Within r²SCAN-D4//ωB97X-D3(BJ), the gas-phase oxidative addition of NH3 to RhCl(CO)2 to form RhH(NH2)Cl(CO)2 (remark: the same calculation in ωB97M-V missed its lab check on transition metals' reaction enthalpies) is found to have an enthalpy change from reactants to products at 298 K of 7.1 kJ/mol.
Within PW6B95-D3(BJ)//ωB97X-D3(BJ), the gas-phase silylation SiH2Cl2 + Si2H6 → SiH3SiH2Cl + SiH3Cl (remark: not checked against measurements) is found to have an enthalpic barrier at 298 K from infinitely separated reactants along the singlet reaction path of 207.0 kJ/mol.
gaseous BrCl (name: bromine monochloride) was studied in PBE0-D3(BJ)//ωB97X-D3(BJ) (remark: not checked against measurements), where its vertical IE equals 10.79 eV, its ionization energy (adiabatic) equals 10.71 eV, its EA (vertical) equals 1.19 eV, its electron affinity E(optimized neutral) − E(optimized anion) equals 2.61 eV and its vertical photodetachment energy of the anion equals 3.98 eV.
model 2 of the a-SiO2/a-InGaZnO4 interface with a nearby oxygen vacancy (1.2 Å into the amorphous InGaZnO4 from interface 1, total charge 0, reaction: the O vacancy + H2 → 2 H on its cations) was studied in r²SCAN + harmonic transition-state theory (remark: one path at one site in one model; the products have a lower arrangement; only H's modes are counted, with one too many at the saddle; no tunnelling; not checked against measurements), where its deuterium kinetic isotope effect (k_H/k_D) for the backward reaction at 125 °C equals 1.4 and its deuterium kinetic isotope effect (k_H/k_D) for the backward reaction at 400 °C equals 1.2.
O on F's site in CaF2 (space group Fm-3m) (in its lowest form at each charge) was studied in DD-r²SCAN (remark: a doubtful state; not checked against measurements), where its lowest principal value of the force dipole tensor at defect charge q = +1, Fermi level at the top of the valence band (positive when it dilates the crystal) equals 0.4 eV, its middle of the three eigenvalues of the elastic dipole P, charge state q = +1, Fermi level pinned at the VBM, P > 0 for expansion equals 4.2 eV and its P_max(q = +1, E_F = E_VBM), largest eigenvalue of the elastic dipole tensor (positive = expansion) equals 7.6 eV.
An O atom (bonded to 3 In and 1 Ga at 2.01 to 2.35 Å) in amorphous InGaZnO4 quenched at 3 K/ps (pristine structure from quench run 5) was studied in r²SCAN with semicore states (remark: such values missed their lab check; a learned potential made the glass), where its C_Q (e²qQ/h) of ¹⁷O equals -2.21 MHz.
H_i near the SiO2/4H-SiC interface on the polar c-plane faces (1.0 Å into the 4H-SiC from interface 1, the Si face, (0001), of 4H-SiC against SiO2, bonded to 1 C + 1 Si at charge +1, bonded to 3 Si at charge -1) was studied in HISS (remark: one site in one model; shallow levels aren't counted; its depth differs with its charge), where its stable charge state q at E_F = E_V (4H-SiC) equals 1 e and its stable charge q for a Fermi energy at the 4H-SiC conduction-band edge equals -1 e.
Within r²SCAN+rVV10, a Ru substitutional on Al in B3 AlSb is found to have a nearest-neighbour Ru–Sb distance, charge state +1 of 2.57 Å, an off-center distance of the Ru dopant, charge state +1 of 0.08 Å, a nearest-neighbour Ru–Sb distance, charge state 0 of 2.58 Å and an off-center distance of the Ru dopant, charge state 0 of 0.06 Å.
The reaction Ru(tmm)(CO)3 → Ru(tmm)(CO)2* + CO (Ru(tmm)(CO)3 = tricarbonyl(trimethylenemethane)ruthenium) at a full inhibitor layer of 3-hexyne (bound by hexyne + H* → C6H11*; 2.7 per nm²) on amorphous TiO2 film surface with an areal OH density of 4.1/nm² (in-plane cell area 1.46 nm², pressure of the gas 10 Pa) was studied in transition-state theory on HSE06-D3(BJ)//r²SCAN+rVV10 (remark: not checked against measurements; no saddle was found; one patch of a glass that a learned potential made; the products lie above the transition state; with estimated vibrations), where its log10 of the net turnover frequency in s⁻¹ at 150 °C, neglecting competing reactions equals -23.0, its log10 of the net turnover frequency in s⁻¹ at 250 °C, neglecting competing reactions equals -18.5 and its log10 of the net turnover frequency in s⁻¹ at 350 °C, neglecting competing reactions equals -15.5.
Within r²SCAN+rVV10, a surface O atom (bonded to Si, and to Si of the adsorbate; 0.4 Å below the adsorbate-free surface's top heavy atom) beside the adsorbed product of the step O-SiPh(OMe)2* + H2O → O-SiPh(OH)(OMe)* + MeOH (earlier: SiPh(OMe)3 binds at O-H and loses OMe as MeOH) on α-cristobalite SiO2(101) with 4.9 single silanols per nm² (coverage 0.61 per nm²) (remark: the product may have lower forms) is found to have a d_O-Si of 1.61 Å and an O(surface)-Si(adsorbate) bond distance of 1.62 Å.
full-Heusler LiRhGa2 (r2SCAN-relaxed structure) was studied in r²SCAN+SOC + Boltzmann transport with a constant mean free path (remark: the same calculation in r2SCAN missed its lab check), where its Hall carrier density at 295 K from the absolute value of the average Hall coefficient equals 10.8 ×10²² cm⁻³ and its 295 K Hall mobility per nm of MFP equals 0.697 cm2/V·s.
Within LAK with a full core hole on r²SCAN geometries, an O atom (of a hydroxyl; neighbours In at 2.29 Å (which has 6 O), In at 2.34 Å (6 O), In at 2.43 Å (6 O); H at 0.974 Å; 0.97 Å from the defect) at interstitial H (charge +1; as a hydroxyl; nearest metals In at 2.6 Å, In at 2.7 Å, In at 2.7 Å, Ga at 2.9 Å and In at 3.0 Å) in amorphous In-Ga-Zn-O (In:Ga:Zn = 10:1:1) (remark: such values missed their lab check; a learned potential made the glass) is found to have an O K-edge onset energy relative to that of the same atom in the defect-free cell of 2.24 eV and a defect-induced shift of the same atom's O K-edge absorption centroid of 0.72 eV.
Al(CH3)2* + TiF4* -> Al(CH3)2F* + TiF3* on Al-terminated Al3Ti (110) was studied in harmonic transition-state theory on optB88-vdW//rev-vdW-DF2 (remark: the same calculation in rev-vdW-DF2 missed its lab check on barriers; the saddle has no imaginary mode on a rigid slab), where its log10 of the forward reaction rate per site in s⁻¹ at unit coverages and 200 °C equals 6.1, its log10 of the forward reaction rate per site in s⁻¹ at unit coverages and 300 °C equals 7.2, its log10 of the forward reaction rate per site in s⁻¹ at unit coverages and 400 °C equals 8.0 and its log10 of the reverse reaction rate per site in s⁻¹ at unit coverages and 300 °C equals 11.0.
Within DD-r²SCAN, Li on Mg's site next to a vacancy of O in MgO (space group Fm-3m) (in its lowest form at each charge) (remark: not checked against measurements) is found to have an Ω_rel for q = -1 with E_F at the valence-band maximum of 2.4 Å^3, a ΔV_rel (q = -1, E_F = E_C) of -8.0 Å^3, a (dE_f/dε_∥)_min over orientations, (001) biaxial strain, tension positive, q = -1, E_F = E_VBM of -39 meV/%, a maximum dE_f/dε over defect orientations for biaxial tensile strain in the (001) plane, q = -1, E_F at the VBM of -36 meV/%, a rate of change of the formation energy with uniaxial-stress tensile strain along [110], q = -1, Fermi energy at the valence band edge, lowest value over orientations of -18 meV/% and a formation energy change per unit tensile strain under [110] uniaxial stress, highest value over orientations, q = -1, E_F at the valence band maximum of -17 meV/%.
the gas-phase reaction SiCl3F → SiCl2F + Cl was studied in ωB97M(2)//PBE0-D3(BJ), where its molar enthalpy of reaction at 298 K equals 470.2 kJ/mol.
Within r²SCAN with semicore states, an O atom (bonded to 1 Ga and 2 Zn at 1.84 to 1.92 Å) in a-Ga-Zn-O (cation ratio Ga:Zn = 1:2) (pristine structure from quench run 1) (remark: such values missed their lab check; a learned potential made the glass) is found to have a C_Q (e²qQ/h) of ¹⁷O of 3.70 MHz.